{"formula": "W₂SeTe₃", "sg": "P-6m2", "case": "P3m1 chemical order, 0% hetero-pairs", "xc": "hybrid DFT (HSE06)", "remark": "doubtful: it includes the strain energy of another functional's geometry", "energy difference ΔE with respect to the P3m1 arrangement having 7% dissimilar-atom pairs [meV/atom]": 2.429}